DFT results

When CrRhGe (P-62m) is calculated with r²SCAN, the largest atomic magnetic moment is 3.39 μB, the volume magnetization μ$_{0M}$ is 0.33 T, the abs((N_↑ − N_↓)/(N_↑ + N_↓)) at E$_{F}$ is 31 % and the min(E$_{non}$-FM) − E$_{FM}$ is -172 meV per magnetic atom.
We ran r2SCAN+U+rVV10 on iron orthotantalate (P$\bar{1}$) and found that its largest atomic magnetic moment is 3.92 μB, its volume magnetization μ$_{0M}$ is 0.00 T and its min(E$_{non}$-FM) − E$_{FM}$ is -69.4 meV per magnetic atom. In experiments on FeTaO4 (P42/mnm), the ordered moment is 2.96 μB (for Fe, 77 K).
When IrFe$_{2}$B$_{2}$ (P4/mbm) is calculated with r²SCAN, the largest atomic magnetic moment is 2.71 μB, the volume magnetization μ$_{0M}$ is 0.00 T, the abs((N_↑ − N_↓)/(N_↑ + N_↓)) at E$_{F}$ is 0.00 % and the min(E$_{non}$-FM) − E$_{FM}$ is -28 meV per magnetic atom.
We ran r2SCAN+rVV10 on Ru$_{2}$ZrO$_{7}$ (Cmmm) and found that its largest atomic magnetic moment is 1.21 μB, its volume magnetization μ$_{0M}$ is 0.00 T and its min(E$_{non}$-FM) − E$_{FM}$ is -165 meV per magnetic atom.
We ran r²SCAN on Ni2Pd5Te (C2/m) (remark: the magnetic order is undecided) and found that its largest atomic magnetic moment is 0.91 μB, its volume magnetization μ$_{0M}$ is 0.00 T, its abs((N_↑ − N_↓)/(N_↑ + N_↓)) at E$_{F}$ is 0.00 % and its min(E$_{non}$-FM) − E$_{FM}$ is 0.0 meV per magnetic atom.
We ran r²SCAN on GeRu$_{2}$O$_{5}$ (Pmn2$_{1}$) and found that its largest atomic magnetic moment is 0.97 μB, its volume magnetization μ$_{0M}$ is 0.00 T and its abs((N_↑ − N_↓)/(N_↑ + N_↓)) at E$_{F}$ is 0.00 %.
When Co3WN5 (Cm) is calculated with r²SCAN, the largest atomic magnetic moment is 2.27 μB, the volume magnetization μ$_{0M}$ is 0.00 T, the abs((N_↑ − N_↓)/(N_↑ + N_↓)) at E$_{F}$ is 0.00 % and the min(E$_{non}$-FM) − E$_{FM}$ is -33 meV per magnetic atom.
We ran r2SCAN+U on tungsten(IV) oxide (Pbcn) and found that its largest atomic magnetic moment is 0.89 μB, its volume magnetization μ$_{0M}$ is 0.00 T and its min(E$_{non}$-FM) − E$_{FM}$ is -26 meV per magnetic atom.
We ran r²SCAN on Sn$_{3}$Hf$_{5}$Ba (P4/mmm) (remark: the magnetic order is undecided) and found that its largest atomic magnetic moment is 0.11 μB, its volume magnetization μ$_{0M}$ is 0.05 T, its abs((N_↑ − N_↓)/(N_↑ + N_↓)) at E$_{F}$ is 12 % and its min(E$_{non}$-FM) − E$_{FM}$ is 1 meV per magnetic atom.
When AlMn$_{2}$C (R$\bar{3}$m) is calculated with r²SCAN, the largest atomic magnetic moment is 2.30 μB, the volume magnetization μ$_{0M}$ is 0.00 T, the abs((N_↑ − N_↓)/(N_↑ + N_↓)) at E$_{F}$ is 0.00 % and the min(E$_{non}$-FM) − E$_{FM}$ is -86 meV per magnetic atom.
We ran r²SCAN on Sn$_{12}$Fe$_{4}$Ca$_{3}$Sb (Ama2) (remark: the magnetic order is undecided) and found that its largest atomic magnetic moment is 2.55 μB, its volume magnetization μ$_{0M}$ is 0.05 T, its abs((N_↑ − N_↓)/(N_↑ + N_↓)) at E$_{F}$ is 9 % and its min(E$_{non}$-FM) − E$_{FM}$ is -22.8 meV per magnetic atom.
We ran r²SCAN on CaCuZnMnSe4 (P3m1) and found that its largest atomic magnetic moment is 4.36 μB, its volume magnetization μ$_{0M}$ is 0.00 T, its abs((N_↑ − N_↓)/(N_↑ + N_↓)) at E$_{F}$ is 0.00 % and its min(E$_{non}$-FM) − E$_{FM}$ is -66 meV per magnetic atom.